chalcopyrite lithium aluminum ditelluride
functional: r2SCAN+rVV10, for one domain at 0 K
absolute value of the piezoelectric charge constant d33 along the c axis: 0.0 pC/N

β-gold monoselenide
functional: rev-vdW-DF2
net spin moment: 0.0 μ_B/atom

trigonal palladium platinum sulfide PdPt2S6 (P-31m, #162), temperature: 300
functional: Boltzmann equation in PET-MAD, on a structure that the potential relaxed and DFT didn't
mean phonon thermal conductivity κph at 300 K from the Peierls-Boltzmann equation with a learned interatomic potential: 56.94 W/m-K
maximum directional lattice thermal conductivity κ_lat at T = 300 K (BTE with MLIP force constants): 83.28 W/m-K
smallest eigenvalue of κ_lat (ML potential, phonon BTE, T = 300 K): 4.28 W/m-K
ratio of maximum to minimum directional lattice thermal conductivity at 300 K from the Boltzmann transport equation with a machine learning interatomic potential: 19.47
Tr(κL)/3 of the isotope-pure crystal at 300 K from the phonon Boltzmann equation with an ML interatomic potential: 60.05 W/m-K
mean relative phonon linewidth at 300 K (BTE, machine-learning potential): 0.2 %

AgBi2S3Cl (P21/m)
functional: r2SCAN+rVV10
minimum optical phonon frequency at q = 0: 27 cm⁻¹
maximum zone-center phonon frequency with LO-TO splitting: 305 cm⁻¹

NaW2O2Br6 (Immm)
functional: optB86b-vdW
volume: 23 Å³/atom

tetragonal tantalum nitride Ta4N5 (I4/m, #87)
functional: r2SCAN meta-GGA
width of the transparency window above the lowest plasmon: 0.00 eV
spectral width of the hyperbolic region: 0.81 eV
CIELAB chroma: 8
L* colour parameter: 85
CIE 1976 colour parameter b*: 8
smallest principal plasma frequency ħω_p: 2.98 eV

tetragonal PbAgOBr (P4/nmm, #129)
functional: r2SCAN meta-GGA
high-frequency relative permittivity: 5.69

hexagonal lutetium rhenium carbide LuReC2 (P6_3/mmc, #194)
functional: r2SCAN meta-GGA
current spin polarization (I_maj − I_min)/(I_maj + I_min): 0.0 %
smallest principal plasma frequency: 0.27 eV
largest principal plasma frequency: 3.14 eV
electron mean free path–resistivity product λρ_0: 48.4 10⁻¹⁶ Ω m²
best-axis resistivity scaling figure of merit ρ0 × λ: 32.4 10⁻¹⁶ Ω m²
electron group velocity at the Fermi surface: 6.28 10⁵ m/s

CBrCl3 (R3m)
functional: r2SCAN meta-GGA
main component Vzz of the chlorine EFG tensor: 41.17 10²¹ V/m²
EFG asymmetry parameter η at Cl: 0.01
chlorine-35 nuclear quadrupole resonance (NQR) frequency: 40.67 MHz
³⁵Cl quadrupolar coupling constant CQ: 81.34 MHz

monoclinic lithium magnesium fluoride LiMgF3 (P2_1/c, #14)
functional: DFT (PBEsol)
volume: 10 Å³/atom

tetragonal copper tungsten selenide (P-42m, #111)
functional: r2SCAN+rVV10
ΔEf: -0.4 eV/atom

triclinic Hg3Ge3Si5O17 (P1, #1)
functional: r2SCAN meta-GGA
ρ_calc: 3.83 g/cm3
energy above the convex hull of competing phases: 62 meV per atom
E_coh per atom: 5.20 eV/atom